We ran r2SCAN on AuSn<sub>7</sub>Ge<sub>16</sub>O<sub>48</sub> in C2 and found that its shear modulus is 50 GPa and its elastic modulus is 123 GPa.

When Cu<sub>8</sub>Hg<sub>3</sub>WSi<sub>4</sub>Te<sub>8</sub>Se<sub>8</sub> in C2 is calculated with r2SCAN+rVV10, the shear modulus is 22 GPa and the elastic modulus is 58 GPa.

When zirconium thallium carbide (Zr<sub>4</sub>TlC<sub>3</sub>) in P6<sub>3</sub>/mmc is calculated with PBEsol, the shear modulus is 109 GPa and the elastic modulus is 268 GPa.

When terbium zinc selenide (Tb<sub>4</sub>ZnSe<sub>3</sub>) in I4/mmm is calculated with r2SCAN, the shear modulus is 45 GPa and the elastic modulus is 114 GPa.

We ran PBEsol on titanium zinc oxide (Ti<sub>3</sub>Zn<sub>2</sub>O) in P4<sub>1</sub>32 and found that its shear modulus is 98 GPa and its elastic modulus is 244 GPa.

When calcium beryllium cobalt oxide (Ca<sub>3</sub>BeCo<sub>16</sub>O<sub>32</sub>) in P1 is calculated with r2SCAN+U, the shear modulus is 62 GPa and the elastic modulus is 156 GPa.

We ran r2SCAN+rVV10 on Ba2NiZn in R3m and found that its shear modulus is 6 GPa and its elastic modulus is 17 GPa.

We ran r2SCAN+rVV10 on tin telluride (Sn<sub>2</sub>Te<sub>3</sub>) in R-3m and found that its shear modulus is 8 GPa and its elastic modulus is 23 GPa.